Simulation summary

| compound | system | method | remark | quadrupole coupling C_Q of ¹¹⁵In [MHz] | field-gradient asymmetry η |
|---|---|---|---|---|---|
| underdense amorphous InGaZnO4 of density 5.24 g/cm³ | In atom (with a share of the trapped electrons; neighbours O at 2.15, 2.26 and 2.30 Å; nearest metal In at 2.97 Å; 2.27 Å from the defect) at an O vacancy holding one H (charge -1; as H on metal; the missing O was bonded to 2 In and 2 Zn; nearest metals Zn at 2.1 Å, In at 2.2 Å, In at 2.3 Å, Zn at 2.3 Å and Ga at 3.4 Å) | HSE06 on r²SCAN geometries | such values missed their lab check, which had only other elements; a learned potential made the glass; it may ionize in a larger cell; metals trap two of the electrons, and in HSE06 such forms are almost never as stable as charge +1; the sign means little, as η is near 1 | 376 | 0.92 |